DFT results

optB88-vdW//rev-vdW-DF2 predicts that the reaction MoCp(CO)2(NO)* + O* → Mo(CO)2(NO)* + cyclo[CH(O)CHCHCHCH]* on Mo(321) (remark: this method puts whole depositions too far uphill) has a reaction energy E_rxn, non-interacting separate adsorbates of 1.29 eV.
rev-vdW-DF2 predicts that the elementary step Ir(CH2CHCH2)2* + O* → Ir(CH2CHCH2)(CH2CHCH)* + OH* on Ir(211) (remark: this method puts whole depositions too far uphill) has a reaction energy E_rxn, non-interacting separate adsorbates of -0.11 eV.
HSE06-D3(BJ)//r²SCAN+rVV10 gives the etch step (*Si)2SiCl2 → the surface without it + SiCl2(g) (SiCl2 leaving; once the site has reacted with 1 HCl) on Cl-terminated Si(100)-(2×1), one Cl per dimer atom (1.18 nm² cell) (remark: r2SCAN+rVV10 missed its lab check on desorption; includes the strain of a crowded layer) a ΔE to the separated products of 3.13 eV and an energy to desorb the gaseous product of 0.79 eV.
ωB97M-V//r²SCAN+rVV10 gives the reaction O-H* + Ru(cymene)(chd) → O-Ru(cymene)(chd·H)* (Ru(cymene)(chd) = (1,3-cyclohexadiene)(p-cymene)ruthenium) at a full inhibitor layer of (dimethylamino)trimethylsilane (bound by SiMe3(NMe2) + H* → SiC3H9* + C2H7N; 0.7 per nm²) on methylated a-SiO2 slab modeling SiOCH, bearing 2.8 Si-CH3 groups and 1.4 OH groups per nm² (1.45 nm² cell) (remark: not checked against measurements; one patch of a glass that a learned potential made; the slab may have a lower form) an E(adsorbed products) − E(separated reactants) of -0.61 eV.
HSE06-D3(BJ)//r²SCAN+rVV10 gives the reaction [C4H10O3Si]H* + HfCp(NMe2)3 → [C4H10O3Si]Hf(C5H5)(NMe2)2* + HNMe2 (HfCp(NMe2)3 = (cyclopentadienyl)tris(dimethylamido)hafnium) at a full inhibitor layer of butyltrihydroxysilane (bound by Si(nBu)(OH)3 + OH* → SiC4H11O3* + H2O; 4.2 per nm²), less one molecule per cell, on amorphous HfO2 with 6.7 OH per nm² (1.19 nm² cell) (remark: not checked against measurements; one patch of a glass that a learned potential made; the reference layer relaxed to a lower form; the separated products may be too high) a reaction energy from the separated reactants to the separated products of -1.44 eV.
rev-vdW-DF2 gives the reaction Rh(CH3C(O)CHC(CH2)O)(acac)2* → Rh(acac)2* + CH3C(O)CHC(CH2)O* on Si-terminated MnP-type RhSi(011) (axes b < a < c) (acac: acetylacetonate) (remark: this method puts whole depositions too far uphill) a reaction energy E_rxn, non-interacting separate adsorbates of -1.48 eV.
RPBE//rev-vdW-DF2 gives the reaction AlH(acac)* → Al(acac)* + H* on Al-terminated θ-CuAl2(001) (acac: acetylacetonate) (remark: this method puts whole depositions too far uphill; the surface itself rearranges) a reaction energy E_rxn, non-interacting separate adsorbates of 0.74 eV.
r²SCAN+rVV10//rev-vdW-DF2 predicts that CH3OH(ads) → CH3O(ads) + H(ads) on Si-terminated Mo5Si3(110) (remark: not checked against measurements) has a reaction energy E_rxn, non-interacting separate adsorbates of -1.17 eV.
rev-vdW-DF2 gives the reaction CHNC(CH3)NC* → CNC(CH3)NC* + H* on Ru(0001) (remark: not checked against measurements) a reaction energy E_rxn, non-interacting separate adsorbates of -0.25 eV.
HSE06-D3(BJ)//r²SCAN+rVV10 predicts that the reaction Ru(cymene)(chd) → Ru(cymene)* + chd (Ru(cymene)(chd) = (1,3-cyclohexadiene)(p-cymene)ruthenium) on amorphous Si3N4 with surface densities of 4.3 NH2 and 4.3 NH per nm² (1.16 nm² cell) (remark: not checked against measurements; its edge-sharing tetrahedra may be unusually reactive; one patch of a glass that a learned potential made; the slab has a lower form) has an E(adsorbed products) − E(separated reactants) of 1.75 eV, a reaction energy from the separated reactants to the separated products of 2.25 eV, a ΔE, separated reactants → separated products, annealed surface of 1.35 eV and a ΔE_des (gaseous product) of 0.50 eV.
r²SCAN on r²SCAN+rVV10 geometries gives the reaction Si-CH3 + HCl → Si-Cl + CH4 of one molecule with one Si-CH3 bond in non-crystalline SiC hydrogenated to 42 at.% H (cell formula Si40C44H60) (at one 1.87 Å bond picked for a low transition state, with the attacked Si bonded to 1 H and 3 C, and the leaving C to 3 H and 1 Si at angles of 107°, 112° and 114° to the bond) (remark: the same calculation in r2SCAN+rVV10 missed its lab check on reaction energies; the glass is a bond-switching model) a ΔE_rxn (vs. free molecule + empty glass, by-product removed to the gas phase, negative = favourable) of -1.23 eV.
r²SCAN+rVV10//rev-vdW-DF2 gives N2H4* → NH2NH* + H* on Rh(111) precovered with 4.0 NH/nm² (1.01 nm² cell) (remark: not checked against measurements; the slab's lower magnetic state isn't used) a reaction energy E_rxn, non-interacting separate adsorbates of -0.30 eV.